[harmonic transition-state theory on optB88-vdW//rev-vdW-DF2] the reaction Mo(acac)3* → Mo(acac)2* + acac* on Mo(110) precovered with 24.0 B per nm², 1.75 nm² cell, acac: acetylacetonate (remark: the same calculation in rev-vdW-DF2 missed its lab check on clean surfaces' barriers; the search may have missed a lower arrangement of the layer; DFT didn't follow the whole path; may be too fast, as any rise to the separated fragments isn't counted): base-10 logarithm of the forward reaction rate constant in s⁻¹ at 200 °C = 9.5, base-10 logarithm of the forward reaction rate constant in s⁻¹ at 300 °C = 10.6, base-10 logarithm of the forward reaction rate constant in s⁻¹ at 400 °C = 11.4, log10 of the reaction probability per gas-surface collision at 300 °C = 0.0
[DD-PBE0 on HSE06 geometries] gallium arsenide, Ga_{As}–Te_{As} pair, charge 0, spin 1/2, about Cs symmetry, nucleus: Te with 4 Ga at 2.67 to 2.77 Å, part of the defect, 3.94 Å from the atom with the most spin (remark: the isotropic part lacks core polarization): Fermi contact hyperfine coupling of ¹²⁵Te = -158 MHz, anisotropic ¹²⁵Te hyperfine constant b (A∥ = a + 2b) = -57.9 MHz
[DFT-r2SCAN] C-type scandium oxide, Al_{Sc}–V_{O} pair, global-minimum configuration found for each charge state (remark: not checked against measurements): (0/+1) thermodynamic transition level above the valence band edge = 3.65 eV, dε(+1/0)/dP, referenced to the VBM = -3 meV/GPa, d[E_C − ε(+1/0)]/dP = 11 meV/GPa
[r2SCAN ΔSCF on HSE06 geometries] all-amorphous HfO2-on-In2O3 stack, O atom (bonded to 2 In at 2.06 to 2.10 Å and 1 Hf at 2.17 Å; 4.1 Å from the defect's centre; 1.4 Å into the amorphous In2O3 from the interface) at Al on In's site with added H (charge +1; 1.0 Å into the amorphous HfO2 from the interface) in a stack (remark: atoms' shifts narrowly missed their lab check; one small model of the interface): ΔE_B(O 1s) relative to the same atom in the defect-free system = -0.41 eV